Computed values

PbBrF(001) [P4/nmm]/HfO₂(001) [P4₂/nmc] heterostructure | r2SCAN+rVV10 with HSE06 band edges (remark: this method missed its lab check) | conduction band offset (film relative to the substrate) -1.82 eV
Ba₂SnO₄(001) [I4/mmm]/CsPbF₃(100) [Pm-3m] heterostructure | r2SCAN+rVV10 with HSE06 band edges (remark: this method missed its lab check) | conduction band offset (film relative to the substrate) 0.49 eV
BiOI(001) [P4/nmm]/HfSiO₄(110) [I4₁/amd] heterostructure | r2SCAN+rVV10 with HSE06 band edges (remark: this method missed its lab check) | conduction band offset (film relative to the substrate) -2.76 eV
RbIO₃(11-20) [R3m]/Bi₂S₃(100) [Pnma] heterostructure | r2SCAN+rVV10 with HSE06 band edges | conduction band offset (film relative to the substrate) 1.43 eV
Pnma BiCuS2(001) on Cmcm SnSe(010) | r2SCAN+rVV10 with HSE06 band edges (remark: this method missed its lab check) | conduction band offset (film relative to the substrate) -0.45 eV
RbIO₃(11-20) [R3m]/BiAlO₃(11-20) [R3c] heterostructure | r2SCAN+rVV10 with HSE06 band edges (remark: this method missed its lab check) | conduction band offset (film relative to the substrate) -0.37 eV
P43212 Cu2S(100) on F-43m InSb(110) | r2SCAN+rVV10 with HSE06 band edges (remark: this method missed its lab check) | conduction band offset (film relative to the substrate) 0.57 eV
R-3m TlBiS2(10-14) on F-43m TiPtGe(110) | r2SCAN+rVV10 with HSE06 band edges (remark: this method missed its lab check) | conduction band offset (film relative to the substrate) -0.97 eV
La₂Hf₂O₇(110) [Fd-3m]/BiAlO₃(11-20) [R3c] heterostructure | r2SCAN+rVV10 with HSE06 band edges (remark: this method missed its lab check) | conduction band offset (film relative to the substrate) 2.35 eV
ZnSnP₂(110) [I-42d]/SiGe(110) [F-43m] heterostructure | r2SCAN+rVV10 with HSE06 band edges (remark: not checked against measurements) | conduction band offset (film relative to the substrate) 0.12 eV
MgGeP₂(001) [I-42d]/AlInAs₂(001) [P-4m2] [zincblende (100)] heterostructure | r2SCAN+rVV10 (remark: not checked against measurements) | conduction band offset (film relative to the substrate) 0.08 eV
P63mc CdSe(11-20) on C2/c BiVO4(010) | r2SCAN+rVV10 with HSE06 band edges (remark: this method missed its lab check) | conduction band offset (film relative to the substrate) -0.20 eV